Simulation summary

Hg₆ZnCd₅Se₄Te₈ in Fmm2, orthorhombic, +1.2% shear deformation between [100] and [010] by DFT-r2SCAN => mean nearest-neighbor separation 2.732 Å, shortest Hg–neighbor distance in the first coordination shell 2.708 Å, largest Hg–ligand distance in the first coordination shell 2.837 Å
ordered Hg₀.₅Zn₀.₅Se₀.₅Te₀.₅ in Pmm2, orthorhombic, lattice fixed to that of CdZnSeTe by DFT-PBEsol => mean nearest-neighbor separation 2.555 Å, mean distance between the mercury site and the 4 closest atoms 2.715 Å